Q: What does LDA on r²SCAN+rVV10 geometries give for a free-standing (01-11) film of 6 cation layers cut from hexagonal (P-3m1) La2O3 (Miller indices referred to a 3.9 × 3.9 × 6.1 Å cell, 2×1 surface cell, 3 H2O adsorbed per 55 Å² cell on each surface) (remark: not checked against measurements)?
A: The energy relative to the bulk hexagonal (P-3m1) phase and free H2O at 0 K is -143.0 meV per cation.